Simulation summary

melt-quenched amorphous InGaZnO4 (quench rate 3 K/ps), Zn atom (bonded to 4 O; 3.88 Å from the defect) at an O vacancy holding one H (charge -1; as H on metal; the missing O was bonded to 1 Ga and 3 Zn; nearest metals Zn at 2.0 Å, Ga at 2.0 Å, In at 2.1 Å, Zn at 2.8 Å and Ga at 2.9 Å) by LAK on r2SCAN geometries (remark: such values missed their lab check; a learned potential made the glass; metals trap two of the electrons, and in HSE06 such forms are almost never as stable as charge +1) → QCC C_Q for Zn-67 -18.2 MHz
amorphous In-Ga-Zn oxide (In:Ga:Zn = 1:3:6), Zn atom (bonded to 5 O; to 4 O without the defect; 2.46 Å from the defect) at interstitial H (charge +1; as a hydroxyl; nearest metals Zn at 2.5 Å, Zn at 2.5 Å, Zn at 2.5 Å, In at 2.6 Å and Zn at 3.1 Å) by LAK on r2SCAN geometries (remark: such values missed their lab check; a learned potential made the glass) → QCC C_Q for Zn-67 -10.8 MHz
amorphous indium-zinc oxide (1:3 In:Zn), Zn atom (bonded to 5 O at 2.00 to 2.17 Å), no defects, quench #3 by DFT-r2SCAN (remark: such values missed their lab check; a learned potential made the glass) → QCC C_Q for Zn-67 -3.9 MHz, EFG tensor asymmetry 0.85
amorphous oxide with a metal composition of In:Ga:Zn = 1:1:2, Zn atom (bonded to 4 O; 3.38 Å from the defect) at an O vacancy holding one H (charge -1; as H on metal; the missing O was bonded to 1 In, 1 Ga and 2 Zn; nearest metals Zn at 2.0 Å, Ga at 2.0 Å, In at 2.1 Å, Zn at 2.3 Å and Zn at 3.4 Å) by DFT-r2SCAN (remark: such values missed their lab check; a learned potential made the glass; it may ionize in a larger cell; metals trap two of the electrons, and in HSE06 such forms are almost never as stable as charge +1) → QCC C_Q for Zn-67 25.0 MHz, EFG tensor asymmetry 0.40
amorphous In-Ga-Zn oxide (In:Ga:Zn = 2:1:1), Zn atom (bonded to 4 O; to 5 O without the defect; 3.99 Å from the defect) at an O vacancy (charge 0; the missing O was bonded to 2 In, 1 Ga and 1 Zn; nearest metals Zn at 1.4 Å, In at 2.3 Å, In at 2.4 Å, Ga at 2.4 Å and Zn at 3.5 Å) by DFT-r2SCAN (remark: such values missed their lab check; a learned potential made the glass; it may ionize in a larger cell; the sign means little, as η is near 1) → QCC C_Q for Zn-67 -24.4 MHz, EFG tensor asymmetry 0.93
amorphous oxide with a metal composition of In:Ga:Zn = 1:2:1, Zn atom (bonded to 4 O; 3.42 Å from the defect) at an O vacancy holding one H (charge +1; as H on metal; the missing O was bonded to 1 In, 1 Ga and 1 Zn; nearest metals Ga at 1.7 Å, Zn at 1.9 Å, In at 2.9 Å, Zn at 3.5 Å and Ga at 3.5 Å) by HSE06 on r2SCAN geometries (remark: such values missed their lab check; a learned potential made the glass; includes a lasting rearrangement of the glass) → QCC C_Q for Zn-67 19.4 MHz
amorphous oxide with a metal composition of In:Ga:Zn = 2:2:1, Zn atom (bonded to 5 O at 1.97 to 2.24 Å), no defects, quench #5 by DFT-r2SCAN (remark: such values missed their lab check; a learned potential made the glass) → QCC C_Q for Zn-67 -12.8 MHz, EFG tensor asymmetry 0.57